DFT-r2SCAN gives rhombohedral CsLaTe2 (11-20) (R-3m) (9.4 Å film) a CBM depth below vacuum of 2.38 eV.
r²SCAN+D3(BJ) predicts that rhombohedral Zr3VTe8 (R-3m) has a unit cell dimension a of 7.808 angstrom, a lattice parameter c of 20.85 angstrom, a density ρ of 6.088 g/cm^3, an average nearest-neighbor distance ⟨d_NN⟩ of 2.834 angstrom and a mean spacing of neighbouring layers of 6.951 angstrom.
r²SCAN+rVV10 gives a sheet of trigonal YSiTe3 (P-31m) (2 layers) a direction-averaged hole mass m_h (harmonic mean) of 0.261 m_e.
rev-vdW-DF2 predicts that antimony incorporated on the arsenic sublattice (SbAs) in hexagonal Ta4AuC2As (P-6m2) (1 in 4) has a density of states within about 0.4 eV of the Fermi energy of 0.372 states/eV per atom.